First-principles data

Q: What does DFT (r2SCAN) give for a (010)-oriented AsGaInN surface (space group Cm) (9.2 Å film) (remark: doubtful: the gap is so narrow that the bands may be crossed or inverted)?
A: The calculated lowest direct bandgap is 0.188 eV.